{"compound": "gold (Au)", "space_group": "Fm-3m, cubic", "system": "Mn substitutional", "method": "r²SCAN", "m_loc (solute) [Bohr magnetons]": 4.3, "defect-induced change in total magnetic moment [Bohr magnetons]": 4.5}
{"compound": "α-cobalt metal", "system": "Cu-vacancy complex, lowest-energy structure on the migration pathway", "method": "PBEsol", "m_loc (solute) [Bohr magnetons]": 0.1, "defect-induced change in total magnetic moment [Bohr magnetons]": -2.7}
{"compound": "face-centered cubic iridium", "system": "Co substitutional", "method": "RPBE", "m_loc (solute) [Bohr magnetons]": 1.6, "defect-induced change in total magnetic moment [Bohr magnetons]": 2.0}
{"compound": "hcp elemental ruthenium", "system": "Cr substitutional", "method": "RPBE", "m_loc (solute) [Bohr magnetons]": 0.0, "defect-induced change in total magnetic moment [Bohr magnetons]": 0.0}
{"compound": "fcc nickel", "system": "Cd substitutional", "method": "RPBE", "m_loc (solute) [Bohr magnetons]": -0.1, "defect-induced change in total magnetic moment [Bohr magnetons]": -1.7}
{"compound": "bcc molybdenum", "system": "Mn-vacancy complex, lowest-energy structure on the migration pathway", "method": "r²SCAN", "m_loc (solute) [Bohr magnetons]": 3.4, "defect-induced change in total magnetic moment [Bohr magnetons]": 3.0}
{"compound": "α-aluminium", "system": "Mn substitutional", "method": "PBEsol", "m_loc (solute) [Bohr magnetons]": 1.9, "defect-induced change in total magnetic moment [Bohr magnetons]": 1.8}
{"compound": "α-titanium", "system": "Ge-vacancy complex, lowest-energy structure on the migration pathway", "method": "r²SCAN", "m_loc (solute) [Bohr magnetons]": 0.0, "defect-induced change in total magnetic moment [Bohr magnetons]": 0.9}